Compound	Symmetry	System	Method	Remark	Magnetic moment [μ_B/atom]
Cu4CrFeSn2S8	I-4m2	-	PBEsol	-	0.5
MnRuRhSi	F-43m	-	PBEsol	-	1.0
MnPt3Cu	Cmcm	-	r2SCAN+rVV10	not the ground state	0.9
HfVS2Se2	Pm	-	HISS	-	0.2
RbCuMnS2	I-4m2	-	mBJ	-	1.0
MoCo3Ni4(100) surface	I4/mmm	film 6.9 angstroms in thickness	HSE06	-	1.2
K2IrCl2Br4	C2/m	(001) surface, 11.7 Å film	PBEsol	-	0.1
Np2Ni2In	P4/mbm	-	HSE06	not the ground state	1.6
CrZn4Ir4	Cm	-	MGGAC	-	0.2
Mg2MnPd3(10-10) surface	P-3m1	film 3.8 angstroms in thickness	r²SCAN	not the ground state	0.8
VMn3Te8	R-3m	-	r²SCAN	-	0.9
GdPt2Ge2(100) surface	P4/nmm	film 4.3 angstroms in thickness	r²SCAN	-	1.4
Fe4Pt2Pd3(100) surface	C2/m	film 16.0 angstroms in thickness	HSE12s	-	1.7
Ir2Co(001) surface	I4/mmm	film 10.9 angstroms in thickness	r²SCAN	-	1.0
MgCoAs	Pnma	(110) surface, 8.4 Å film	r²SCAN	doubtful	0.3
TlMnCl3	Pnma	-	optPBE-vdW	-	1.0
PtNi3(010) surface	C2/m	film 7.8 angstroms in thickness	PBEsol	-	0.6
TiMnIrZn(110) surface	F-43m	film 6.3 angstroms in thickness	r²SCAN	doubtful	0.8
Mn2Co(001) surface	I41/amd	film 15.6 angstroms in thickness	PBEsol	not the ground state; doubtful	0.2
Fe3Ir8	-	(100) film, ~8 Å thick ({510} of the parent cubic lattice), outermost Ir replaced by Pt	HSE06	-	1.1
Mn3Fe4(11-20) surface	R3m	film 4.9 angstroms in thickness	r²SCAN	not the ground state	3.4
MnFe2PtNi2	P4mm	-	r²SCAN	not the ground state	1.9
Hf2NiAg3	P4mm	-	r²SCAN	doubtful: a missing or small moment may come from starting with too little spin, or none	0.0
Mn2ZnC	R-3m	-	HSE06	-	1.3